a-SiO2 surface, F surface density 4.1 nm⁻², ligand transfer F* + In(CH3)3 → CH3* + InF(CH3)2, which hands CH3 to a top Si atom (originally bonded to 3 O and 1 F), 1.45 nm² surface cell by ωB97M-V//r2SCAN+rVV10 (remark: not checked against measurements; one patch of a glass that a learned potential made; the surface is metastable, as it has a lower form) => adsorption energy of the unreacted molecule (negative = exothermic) -0.71 eV, E_rxn, isolated reactants to isolated products 0.14 eV, reaction energy to the adsorbed products, referenced to the separated reactants, excluding desorption -0.64 eV, desorption energy of the product molecule 0.77 eV
FeAl [Pm-3m], in tension along [100], other stresses relaxed by r²SCAN (remark: a lower, probably false magnetic state was set aside; run without spin, though a magnetic state lies lower at the highest stress; past the first instability in r2SCAN) => [010] lateral strain at a longitudinal tensile strain of 7.5% -2.3 %, [010] lateral strain at a longitudinal tensile strain of 10% -3.0 %, [010] lateral strain at a longitudinal tensile strain of 12.5% -3.6 %, [010] lateral strain at a longitudinal tensile strain of 15% -4.2 %, [010] lateral strain at a longitudinal tensile strain of 17.5% -4.8 %, [010] lateral strain at a longitudinal tensile strain of 20% -5.7 %
γ-InSe (R3m) with Cl on 6.25% of the Se sites (1.1×10²¹ cm⁻³), bulk layered crystal, periodic array of neutral dopants, site beside 3 In (in its layer's upper half, along z), at the undoped r2SCAN+rVV10 lattice, no spin-orbit coupling by r2SCAN on r2SCAN+rVV10 geometries (remark: not checked against measurements) => doping-induced energy shift of the bottom level of the split CB edge manifold -0.250 eV, spectral weight of the lowest CBM-derived level 68 %, shift of the second-lowest split CBM level upon doping 0.202 eV, fraction of conduction-band-edge spectral weight in the second lowest of the split levels 29 %
gaseous Pt(C2Me2)(CO)2⁻, doublet, anion of: (2-butyne)dicarbonylplatinum by ωB97X-D3(BJ) (remark: more diffuse functions might bind the anion more; the ion is at best metastable) => length of the shortest bond between central Pt and ligand C 1.917 angstrom, longest Pt(center)–C(ligand) distance 2.081 angstrom, angle subtended at Pt by two C atoms 108 degrees, C-Pt-C2Me2 angle 126 degrees
amorphous oxide with a metal composition of In:Ga:Zn = 3:1:1, In atom (neighbours O at 2.00, 2.03, 2.04 and 2.16 Å; nearest metal Ga at 3.07 Å; 2.23 Å from the defect) at an O vacancy (charge +2; the missing O was bonded to 4 In; nearest metals In at 2.2 Å, In at 2.5 Å, In at 2.6 Å, In at 2.7 Å and In at 3.1 Å) by HSE06 ΔSCF on r2SCAN geometries (remark: not checked against measurements; a learned potential made the glass; without the cell's charged background, about 0.2 eV higher per unit of positive charge) => In 3d core-level binding energy shift relative to the In average in the defect-free film 0.72 eV
bare monoclinic ZrO2(001), surface Zr atom (bonded to 6 O, and to Cl of the adsorbate; 1.1 Å below the adsorbate-free surface's top heavy atom) beside reacted SiMe3Cl (split into C3H9Si (on O) and Cl (on Zr)), coverage 0.93 per nm² by r2SCAN ΔSCF on r2SCAN+rVV10 geometries (remark: its lab check passed, but had no case like this; the surface is metastable, as it has a lower form; its calibration, in a metal, may not carry over; other products may be lower; less sure for a transition metal in a compound) => binding energy Eb of the zirconium 3d5/2 level with respect to the vacuum level of the surface without adsorbates (calibrated to one measured line) 187.11 eV
ordered Ga0.75Al0.25P [P-43m], Ag at the Ga position, chemically ordered alloy by DD-RSH-CAM => most positive stable charge 1 e, lowest stable net charge -2 e
N1 Ti1 [Fm-3m], K diffusion by exchange with a vacancy, on the Ti sublattice, in a pair with one Ti vacancy by r²SCAN (remark: not checked against measurements; activation energies built on it missed their lab check) => migration barrier in all three dimensions 3.58 eV, energy of the highest solute–vacancy exchange transition state above the lowest-energy solute–vacancy pair 2.12 eV
product complex of the gas-phase ligand exchange MoH2Cp2 + TiCl4 → MoHCp2Cl + TiHCl3, singlet spin state by PW6B95-D3(BJ)//ωB97X-D3(BJ) (remark: not checked against measurements) => enthalpy change from the free reactants at 298 K 12.4 kJ/mol
fluorine-passivated α-Al2O3(0001) with 10.2 fluorine atoms per nm², ligand transfer F* + Zn(CH3)2 → CH3* + ZnF(CH3), which hands CH3 to a top Al atom (originally bonded to 2 O and 2 F), 1.37 nm² surface cell by ωB97M-V//r2SCAN+rVV10 (remark: r2SCAN+rVV10 missed its lab check on barriers; a more strongly bound state lies off this path; the starting site has a lower form) => maximum energy climb along the path through desorption, from any state to a later one 1.17 eV
the gas-phase protolysis SiH(N(CH3)2)(OH)2 + H2O → Si(N(CH3)2)(OH)3 + H2 by PW6B95-D3(BJ)//ωB97X-D3(BJ) (remark: the same calculation in ωB97M-V missed its lab check on activation energies) => H(TS) − H(separated reactants) at 298 K on the singlet (S = 0) surface 118.4 kJ/mol
GaN(10-10) surface with each top-layer Ga capped by one NH2 and each top-layer N by one H, band of the antisymmetric Hf-Cl stretch of Cl bonded to Hf (mixed with the skeletal bend at Ga bonded to four N; one mode per cell) at the reacting site after the step N-H* + HfCl4 → N-HfCl3* + HCl, cell area 1.0 nm² by PBEsol (remark: not checked against measurements; the product may have lower forms; less sure, as it couples to atoms that were held) => out-of-plane IR intensity per cell 0.0 km/mol
amorphous InGaZnO4 with a surface OH density of 6.9 nm⁻², band of the umbrella of CH3 bonded to C (mixed with the wag of CH2 bonded to C and O; 3 modes per cell) at the reacting site after the step O-H* + Si(OEt)4 → O-Si(OEt)3* + EtOH, cell area 1.2 nm² by r2SCAN+rVV10 (remark: one small patch, and a learned potential made the glass; the product may have lower forms) => share of the assigned vibration in the band 66 %
hexagonal La2O3, Co at the La position, charge +2, spin 3, about Cs symmetry, nucleus: Co with 4 O at 1.79 to 1.84 Å, part of the defect and with the most spin by PBEsol on HSE06 geometries (remark: transition-metal guests' couplings missed their lab check; a lower, rearranged state exists; not a gapped ground state in this method; the orbital term is left out, and may be large) => ⁵⁹Co Fermi contact coupling constant -73.8 MHz, ⁵⁹Co anisotropic HFCC T (A∥ = a_iso + 2T) -1.77 MHz
β-Si3N4(0001) with 6.0 NH2 and 6.0 NH per nm², band of the antisymmetric Si-N stretch of NH bonded to two Si (mixed with the bend of CH bonded to two C and Ru; one mode per cell) at the reacting site after the step Ru(chd)(CO)3 → Ru(chd)(CO)2* + CO (chd = 1,3-cyclohexadiene), 1.5 nm² cell by r2SCAN+rVV10 (remark: not checked against measurements; the product may have lower forms) => out-of-plane IR intensity per cell 0.4 km/mol
amorphous oxide with a metal composition of In:Ga:Zn = 2:1:2, O atom (bonded to 3 In and 1 Ga; 3.12 Å from the defect) at an O vacancy holding one H (charge -1; as H on metal; the missing O was bonded to 3 In and 1 Ga; nearest metals Ga at 1.8 Å, In at 2.2 Å, In at 2.4 Å, In at 2.5 Å and Ga at 3.4 Å) by r²SCAN (remark: not checked against measurements; a learned potential made the glass; it may ionize in a larger cell; metals trap two of the electrons, and in HSE06 such forms are almost never as stable as charge +1; without the cell's charged background, about 0.2 eV higher per unit of positive charge; with the core hole its sign may differ) => initial-state O 1s core-level binding energy shift relative to the O average in the defect-free film 0.30 eV, initial-state oxygen 1s core-electron binding energy minus that of the same atom without the defect 0.03 eV
amorphous ZnSnO3, one H2O molecule, at one cell's lowest site, centred 1.4 Å from the nearest atom of the undisturbed glass, closest contact H to O 1.35 Å by r2SCAN+rVV10 (remark: not checked against measurements; a learned potential made the glass; bonds of the glass change; for the intact gas, which may also react with the glass; the energy may include a settling of the glass) => incorporation energy E_inc (free-gas reference, negative means bound) -0.52 eV, ZPE term in the dissolution energy 0.08 eV
vitreous GeSe2, one CO2 molecule, most favorable site in one cell, center to nearest glass atom 3.14 Å before insertion, shortest contact after insertion 3.28 Å for C–Se, no thermal motion by r2SCAN+rVV10 (remark: a learned potential made the glass) => harmonic vibrational frequency of the guest's highest mode with the glass atoms frozen 2390 cm-1, 2nd highest harmonic frequency from the guest-only partial Hessian 1350 cm-1, 3rd highest guest harmonic frequency in the frozen-host approximation 630 cm-1, harmonic vibrational frequency of the guest's 4th highest mode with the glass atoms frozen 610 cm-1, harmonic vibrational frequency of the guest's 5th highest mode with the glass atoms frozen 100 cm-1, harmonic vibrational frequency of the guest's 6th highest mode with the glass atoms frozen 80 cm-1
perovskite CaTiO3 with 6 Sr for Ca and 6 Hf for Ti in 8 formula units, one quasi-random cell, stress-free, space group P1 by DD-PBE0 on r2SCAN+rVV10 geometries (remark: not checked against measurements) => theoretical E_gap 5.1 eV
hydroxylated (-111) surface of monoclinic HfO2 with 2.3 terminal OH/nm² and 2.3 bridging OH/nm², band of the O-H stretch of OH bonded to two Hf (3 modes per cell) at the reacting site before the step O-H* + O-Hf(OH)3* → (O)2Hf(OH)2* + H2O (earlier: HfCl4 binds at O-H and loses Cl as HCl, then H2O replaces the grafted group's Cl with OH, releasing HCl (three times)), cell area 1.3 nm² by r2SCAN+rVV10 (remark: such values missed their lab check in r2SCAN+rVV10) => ω_harm (lowest mode of the band) 3728 cm-1, harmonic wave number of the uppermost mode in the band 3777 cm-1, harmonic IR band position for out-of-plane polarization 3777 cm-1
the aqueous cleavage of the B-N bond of B(NH2)2-NHB(NH2)2 (a cluster model of boron nitride) by HF2⁻, 3 further explicit waters, etchant at 1 mol/L, associative path by PBE0-D3(BJ)/SMD//B3LYP-D4 (remark: this method missed its lab check; in ωB97M-V/SMD it lies below a neighboring minimum, so is no barrier from that side) => ΔG of TS2 vs. separated reactants (H transfer, 25 °C) 49.3 kJ/mol, Gibbs free energy of TS3 (H transfer) relative to the separated reactants at 25 °C 44.5 kJ/mol
reaction Co(iPr-amd)2* + O* → Co(iPr-amd)* + CH3CH(CH3)NC(CH3)(O)NCH(CH3)CH3* on Co(0001), iPr-amd: N,N'-diisopropylacetamidinate by harmonic transition-state theory on rev-vdW-DF2 (remark: this method missed its lab check on barriers; close to its periodic image, so may depend on the cell's size; the barrier may be too low, as DFT didn't follow the whole path; the barrier may be far too high, as the path may not begin at the reactant's lowest pose; only an estimate, as no saddle converged) => log10(kf/s⁻¹) at 200 °C, per site at unit coverages -15.7, log10(kf/s⁻¹) at 300 °C, per site at unit coverages -11.4, log10(kf/s⁻¹) at 400 °C, per site at unit coverages -8.4, log₁₀(k_−1/s⁻¹), reverse step, per site with θ = 1 for each reacting adsorbate, T = 300 °C -3.1
F-43m GaSb host with silicon incorporated at 3.12% of the antimony lattice positions (5.5×10²⁰ cm⁻³), non-SOC calculation, ordered array of charge-neutral dopants, undoped r2SCAN+rVV10 cell parameters by LAK on r2SCAN geometries (remark: not checked against measurements) => height of the valence-band maximum (VBM) above the Fermi energy 0.251 eV, Fermi level position below the conduction band minimum 1.007 eV
Ge(001) surface with a 2×1 surface unit cell and H termination, reaction GeH3SiH3(g) + H* → GeH3* + SiH4(g) (exchange with a surface group; the two bonds swap partners) at a surface Sn atom next to Ge, 2.56 nm² surface cell by r2SCAN+rVV10 (remark: the path's product lies well above the lowest) => Ge-Sn internuclear distance across the new bond in the optimized product structure 2.85 angstrom
short-circuited Pt/PbZr0.5Ti0.5O3/Pt heterostructure (tetragonal P4mm film, all layers (001)-oriented), 16 cation planes thick, ending in (Zr,Ti)O2 below and PbO above, ordered alloy, fcc Pt strained to fit the film, abrupt single-domain model, polarized away from the top interface, at the interface that the polarization points away from by r2SCAN+rVV10 (remark: not checked against measurements) => interface distance d from the film's terminal cations to the electrode's first atomic layer 2.59 angstrom, rumpling of the electrode's first atomic plane 0.29 angstrom, Q_Bader/A of the electrode's nearer half 0.85 e/nm², mean QTAIM charge of the outermost O atoms in the film -1.08 e, maximum protrusion of film oxygen beyond the film's outermost cations 0.55 angstrom
amorphous sp²-bonded BN, reaction B-N + HCl → B-Cl + H-N of one molecule with one B-N bond, at one 1.44 Å bond picked as typical, with the attacked B bonded to 3 N, and the leaving N to 3 B at angles of 110° and 119° to the bond, in the product by r2SCAN+rVV10 (remark: the glass is a bond-switching model) => QTAIM charge of the attacked B center 2.16 e, Bader charge of the leaving nitrogen -1.92 e, atoms-in-molecules (AIM) net charge of the molecule's chlorine -0.73 e, Bader effective charge of the H atom that undergoes transfer 0.42 e
HF2⁻-induced Si–H bond rupture in SiH(SiH3)F-H (a molecular model of silicon) in aqueous media, 3 additional explicit H₂O, etchant at 1 mol L⁻¹, associative reaction path by ωB97M-V/C-PCM//B3LYP-D4 (remark: this method missed its lab check; no saddle was found, so a constrained structure stands in for it) => ΔG_TS1 relative to the sum of the isolated reactants (Si–F bond making, T = 25 °C) 33.8 kJ/mol
amorphous ternary oxide containing indium and gallium in a mole ratio of 1 to 5, O atom (bonded to 1 In and 3 Ga; to 1 In and 2 Ga without the defect; 3.77 Å from the defect) at an O vacancy with two H 4.0 and 5.8 Å away (charge +2; as one H on metal and a hydroxyl; the missing O was bonded to 3 Ga; the metals nearest to the vacant site are Ga at 2.1 Å, Ga at 2.2 Å, Ga at 2.6 Å, Ga at 2.8 Å and Ga at 3.0 Å) by r²SCAN (remark: such values missed their lab check; a learned potential made the glass; includes a lasting rearrangement of the glass; the sign means little, as η is near 1) => ¹⁷O quadrupolar coupling constant C_Q -2.00 MHz, η (EFG) 0.98
amorphous In-Ga-Zn oxide (In:Ga:Zn = 5:1:6), O atom (bonded to 3 In and 1 Zn; 3.39 Å from the defect) at an O vacancy holding one H (charge -1; as H on metal; the missing O was bonded to 1 In, 1 Ga and 2 Zn; nearest metals Ga at 1.5 Å, Zn at 1.9 Å, In at 2.0 Å, Zn at 2.7 Å and Zn at 2.8 Å) by HSE06 on r2SCAN geometries (remark: such values missed their lab check; a learned potential made the glass; it may ionize in a larger cell; metals trap two of the electrons, and in HSE06 such forms are almost never as stable as charge +1) => ¹⁷O quadrupolar coupling constant C_Q 2.55 MHz
SiH3CH3* → SiH2CH3* + H* over RuSi(110) in the CsCl structure type, Ru/Si-terminated, carrying 2.1 TMM/nm², 0.97 nm² cell, tmm: trimethylenemethane by rev-vdW-DF2 (remark: this method missed its lab check on clean surfaces' barriers; it may split as it lands) => energy barrier for the surface reaction from the adsorbed initial state 0.44 eV
the reaction RuH2* → RuH* + H* on Al/Ru-terminated RuAl(110) by harmonic transition-state theory on RPBE//rev-vdW-DF2 => log10(k1/s⁻¹), forward step, T = 200 °C 11.6, log10(k1/s⁻¹), forward step, T = 300 °C 11.9, log10(k1/s⁻¹), forward step, T = 400 °C 12.1, log₁₀(k_−1/s⁻¹), reverse step, per site with θ = 1 for each reacting adsorbate, T = 300 °C 9.5
H-terminated 4H-SiC(000-1), one H per top C atom, etch step (*Si)3CH + F(g) → (*Si)3C• + HF(g) (F• taking H), 0.98 nm² surface cell by rev-vdW-DF2//r2SCAN+rVV10 (remark: r2SCAN+rVV10 missed its lab check on barriers; no saddle was found; on the hexagonally stacked one of this polytype's two terraces; semilocal DFT tends to lower or remove radicals' barriers; the barrier from the intact adsorbed state is unknown) => maximum energy climb along the path through desorption, from any state to a later one 0.47 eV